First-principles data

With r2SCAN meta-GGA, we obtain for Sn₂CaSb₂Te (P4/nmm) a width of the hyperbolic range of photon energy of 0.12 eV, a chroma C* of 1, a lightness L* of 89, a redness a* of 0.00, a yellowness b* of -1 and a least plasma energy over polarisations of 0.08 eV.

Calculations on NiBaP (P6̄m2) with r2SCAN meta-GGA yield a width of the hyperbolic range of photon energy of 0.48 eV, a chroma C* of 21, a lightness L* of 70, a redness a* of 11, a yellowness b* of 18 and a least plasma energy over polarisations of 0.93 eV.